| Crystal | Symmetry | Theory | Result |
|---|---|---|---|
| Ti2TaSn2C2 | R-3m | r2SCAN | calculated density 8.47 g cm⁻³; atomisation energy per atom 6.21 eV atom⁻¹; total density of states (TDOS) at EF 0.327 per eV per atom |
| monoclinic Ag2PO3F | C2/c | r2SCAN | total magnetic moment per atom 0.00 μ_B/atom |